Calculated properties

We ran DFT-r2SCAN on Y2Cr4Ge3C3 in C2/c and found that its mean Bader charge (Y) is 1.70 e, its mean Bader charge (Cr) is 1.05 e, its mean Bader charge (Ge) is -0.83 e and its mean Bader charge (C) is -1.70 e.